Computed values

[detailed balance with unit sticking on r2SCAN+rVV10//rev-vdW-DF2] Al(CH3)BrCl on the Al-terminated (110) surface of D0₂₃ ZrAl3 (remark: the same calculation in rev-vdW-DF2 missed its lab check on binding energies): log10(k_d/s⁻¹) for desorption at 200 °C = -4.3, log10(k_d/s⁻¹) for desorption at 300 °C = -0.6, log10(k_d/s⁻¹) for desorption at 400 °C = 2.0
[detailed balance with unit sticking on r2SCAN+rVV10//rev-vdW-DF2] Al(CH3)F2 adsorbed on Al-terminated Ni2Al3(10-11) (remark: the same calculation in rev-vdW-DF2 missed its lab check on binding energies): log10(k_d/s⁻¹) for desorption at 200 °C = -9.3, log10(k_d/s⁻¹) for desorption at 300 °C = -4.7, log10(k_d/s⁻¹) for desorption at 400 °C = -1.5
[detailed balance with unit sticking on r2SCAN+rVV10//rev-vdW-DF2] CO2 adsorbed on Al/Cu-terminated θ-CuAl2(101) (remark: the same calculation in rev-vdW-DF2 missed its lab check on binding energies): log10(k_d/s⁻¹) for desorption at 200 °C = 7.7, log10(k_d/s⁻¹) for desorption at 300 °C = 9.2, log10(k_d/s⁻¹) for desorption at 400 °C = 10.3
[detailed balance with unit sticking on r2SCAN+rVV10//rev-vdW-DF2] HiPr-amd adsorbed on Ni/Si-terminated NiSi(010) (axes b < a < c), HiPr-amd: N,N'-diisopropylacetamidine (remark: the same calculation in rev-vdW-DF2 missed its lab check on binding energies): log10(k_d/s⁻¹) for desorption at 200 °C = -7.6, log10(k_d/s⁻¹) for desorption at 300 °C = -2.7, log10(k_d/s⁻¹) for desorption at 400 °C = 0.8
[detailed balance with unit sticking on r2SCAN+rVV10//rev-vdW-DF2] AlH2(Me-amd) adsorbed on Al/Ni-terminated NiAl(110), Me-amd: N,N'-dimethylacetamidinate (remark: the same calculation in rev-vdW-DF2 missed its lab check on binding energies): log10(k_d/s⁻¹) for desorption at 400 °C = -2.0
[detailed balance with unit sticking on optB88-vdW//rev-vdW-DF2] H2O adsorbed on Al/Cu-terminated η2-CuAl(001) (axes b < c < a) (remark: the same calculation in rev-vdW-DF2 missed its lab check on binding energies): log10(k_d/s⁻¹) for desorption at 200 °C = 8.1, log10(k_d/s⁻¹) for desorption at 300 °C = 9.3, log10(k_d/s⁻¹) for desorption at 400 °C = 10.2